Simulation summary

compound  space group  theory  ρ [g/cm3]  mean nearest-neighbour distance [Å]  unit-cell parameter a [Å]  c-axis lattice parameter [Å]  Sc-site bond length averaged over the 6 nearest neighbours [Å]
Sc2SnSe  R-3m  DFT (PBEsol)  5.524  2.736  3.697  21.91  2.815